gaseous cyclo[CH(SiI3)CHCHCHCH] | PBE0-D3(BJ) | shortest Si-I distance: 2.430 Å | longest Si-I distance: 2.44 Å | Si-C distance: 1.89 Å | shortest C-H distance: 1.080 Å | longest C-H distance: 1.09 Å | shortest C-C distance: 1.350 Å